DFT results

## Tl3BiSe4 (I4/mmm)
HSEsol results
theoretical energy band gap: 0.00 eV